DFT results

[PET-OMAD-S (machine-learned potential)] Ba3MgGe2 (space group Pn-3m) (remark: doubtful: the cell and its end members may not have kept one structure): excess enthalpy over a mechanical mixture of Fm3̄m Mg₂Ge and Fm3̄m Ba₂Ge = 124.4 meV/atom
[PET-OMAD-S (machine-learned potential)] cubic Ba3 Ge4 Mg5 (space group P4̄3m, #215) (remark: doubtful: the cell and its end members may not have kept one structure): excess enthalpy over a mechanical mixture of Fm3̄m Mg₂Ge and Fm3̄m Ba₂Ge = 77.99 meV/atom